{"compound": "underdense amorphous InGaZnO₄ of density 5.24 g/cm³", "system": "O atom (bonded to 1 Ga and 2 Zn; 2.90 Å from the defect) at an O vacancy holding two H (charge +2; as one H on metal and a hydroxyl; the missing O was bonded to 2 Ga and 1 Zn; nearest metals Ga at 1.7 Å, Ga at 1.9 Å, In at 4.0 Å, Ga at 4.0 Å and Zn at 4.2 Å)", "method": "r2SCAN", "remark": "not checked against measurements; a learned potential made the glass; without the cell's charged background, about 0.2 eV higher per unit of positive charge; with the core hole its sign may differ", "initial-state contribution to the O 1s binding energy shift from the average over O atoms in the defect-free film [eV]": -0.56, "initial-state ΔBE(O 1s) vs. the same atom without the defect [eV]": 0.38}